Calculated properties

- In-Ga-O in the amorphous phase (In:Ga at. ratio 1:5), H atom (neighbours Ga at 1.66 Å (which has 5 O), In at 2.29 Å (6 O); nearest O at 2.43 and 2.48 Å) at interstitial H (charge -1; as H on metal; nearest metals Ga at 1.7 Å, In at 2.3 Å, Ga at 2.5 Å, In at 2.8 Å and In at 3.1 Å): LAK on r2SCAN geometries (remark: such values missed their lab check, which had only other elements; a learned potential made the glass; usually not the lowest form at this charge) electric quadrupole coupling constant C_Q of the ²H nucleus 0.053 MHz, electric-field-gradient (EFG) asymmetry η 0.40
- Ga-Zn-O in the amorphous phase (Ga:Zn at. ratio 1:1), H atom (neighbours Zn at 1.63 Å (which has 3 O), Ga at 1.64 Å (3 O); nearest O at 2.54 and 2.66 Å) at an O vacancy holding two H (charge +2; as one H on metal and a hydroxyl; the missing O was bonded to 2 Ga and 1 Zn; nearest metals Ga at 1.7 Å, Ga at 2.1 Å, Zn at 2.2 Å, Zn at 3.3 Å and Zn at 3.5 Å): HSE06 on r2SCAN geometries (remark: such values missed their lab check, which had only other elements; a learned potential made the glass) electric quadrupole coupling constant C_Q of the ²H nucleus 0.113 MHz, electric-field-gradient (EFG) asymmetry η 0.03
- InGaZnO4 with an amorphous structure, H atom (of a hydroxyl; nearest O at 0.971 and 2.20 Å; its O has Ga at 1.97 Å (which has 5 O), Ga at 2.09 Å (5 O), Zn at 2.35 Å (5 O)) at interstitial H (charge -1; as a hydroxyl; nearest metals Ga at 2.5 Å, Ga at 2.5 Å, Ga at 2.8 Å, Ga at 2.9 Å and In at 3.0 Å): LAK on r2SCAN geometries (remark: such values missed their lab check, which had only other elements; a learned potential made the glass; metals trap two of the electrons, and in HSE06 such forms are almost never as stable as charge +1; includes a lasting rearrangement of the glass) electric quadrupole coupling constant C_Q of the ²H nucleus 0.277 MHz, electric-field-gradient (EFG) asymmetry η 0.03
- In-Zn-O in the amorphous phase (In:Zn at. ratio 1:2), H atom (neighbours Zn at 1.76 Å (which has 3 O), In at 1.92 Å (4 O), Zn at 1.94 Å (4 O); nearest O at 2.58 and 2.70 Å) at an O vacancy holding one H (charge +1; as H on metal; the missing O was bonded to 1 In and 2 Zn; nearest metals Zn at 1.9 Å, In at 2.0 Å, Zn at 2.0 Å, In at 3.2 Å and Zn at 3.3 Å): HSE06 on r2SCAN geometries (remark: such values missed their lab check, which had only other elements; a learned potential made the glass) electric quadrupole coupling constant C_Q of the ²H nucleus -0.045 MHz, electric-field-gradient (EFG) asymmetry η 0.76